## Cs2 I6 Tl1 V1 (space group #12)
r2SCAN+U+rVV10 results
band center ε_3d − E_VBM of occupied V states: -1.60 eV
I 5p orbital occupancy per atom: 5.5
band center ε_5p − E_VBM of occupied I states: -1.38 eV